Computed values

At the vdW-DF-cx level, tetragonal NaAg$_3$Br$_3$I [P4/mmm] (remark: doubtful: the cell and its end members may not have kept one structure) shows a mixing enthalpy with respect to Pm$\bar{3}$m Na$_4$Br$_3$I and Pm$\bar{3}$m Ag$_4$Br$_3$I of 15.22 meV per atom.